Calculated properties

gaseous WCl5(py), name: pentachloro(pyridine)tungsten
functional: G0W0@ωB97X-D3(BJ)//ωB97X-D3(BJ)
remark: not checked against measurements
BE of occupied level 25 (levels counted from the highest, degeneracies grouped): 24.8 eV
BE of occupied level 26 (levels counted from the highest, degeneracies grouped): 25.1 eV
BE of occupied level 27 (levels counted from the highest, degeneracies grouped): 25.2 eV
BE of occupied level 28 (levels counted from the highest, degeneracies grouped): 26.4 eV
BE of occupied level 29 (levels counted from the highest, degeneracies grouped): 30.5 eV

gaseous Ni(O2CH)2, name: bis(formato)nickel
functional: G0W0@ωB97X-D3(BJ)//ωB97X-D3(BJ)
remark: not checked against measurements; a ground state's spin is unsure
BE of occupied level 25 (levels counted from the highest, degeneracies grouped): 30.9 eV
BE of occupied level 26 (levels counted from the highest, degeneracies grouped): 34.0 eV

gaseous Mn(OH)(hfac), name: (hexafluoroacetylacetonato)(hydroxo)manganese
functional: G0W0@ωB97X-D3(BJ)//ωB97X-D3(BJ)
remark: not checked against measurements
BE of occupied level 25 (levels counted from the highest, degeneracies grouped): 17.3 eV
BE of occupied level 26 (levels counted from the highest, degeneracies grouped): 17.3 eV
BE of occupied level 27 (levels counted from the highest, degeneracies grouped): 17.8 eV
BE of occupied level 28 (levels counted from the highest, degeneracies grouped): 18.8 eV
BE of occupied level 29 (levels counted from the highest, degeneracies grouped): 18.9 eV
BE of occupied level 30 (levels counted from the highest, degeneracies grouped): 18.9 eV

gaseous Mo(CO)5(thf), name: pentacarbonyl(tetrahydrofuran)molybdenum
functional: G0W0@ωB97X-D3(BJ)//ωB97X-D3(BJ)
remark: not checked against measurements
BE of occupied level 25 (levels counted from the highest, degeneracies grouped): 25.9 eV
BE of occupied level 26 (levels counted from the highest, degeneracies grouped): 32.9 eV
BE of occupied level 27 (levels counted from the highest, degeneracies grouped): 33.1 eV
BE of occupied level 28 (levels counted from the highest, degeneracies grouped): 34.2 eV

gaseous RuF2Cl2, name: dichlorodifluororuthenium
functional: G0W0@ωB97X-D3(BJ)//ωB97X-D3(BJ)
remark: not checked against measurements; a ground state's spin is unsure
BE of occupied level 25 (levels counted from the highest, degeneracies grouped): 35.9 eV
BE of occupied level 26 (levels counted from the highest, degeneracies grouped): 36.5 eV

gaseous Rh(iPr-amd)(CO), name: carbonyl(N,N'-diisopropylacetamidinato)rhodium
functional: G0W0@ωB97X-D3(BJ)//ωB97X-D3(BJ)
remark: not checked against measurements
BE of occupied level 25 (levels counted from the highest, degeneracies grouped): 20.2 eV
BE of occupied level 26 (levels counted from the highest, degeneracies grouped): 22.3 eV
BE of occupied level 27 (levels counted from the highest, degeneracies grouped): 23.6 eV
BE of occupied level 28 (levels counted from the highest, degeneracies grouped): 25.0 eV
BE of occupied level 29 (levels counted from the highest, degeneracies grouped): 26.9 eV
BE of occupied level 30 (levels counted from the highest, degeneracies grouped): 29.1 eV